First-principles data

According to r2SCAN, Hf<sub>2</sub>ZrC<sub>3</sub> in Cmcm has a calculated bandgap of 0.00 eV.
According to HSE06@PBE, LiAgCO3 in P1 (P1 order with 67% unlike pairs) has a calculated bandgap of 3.45 eV.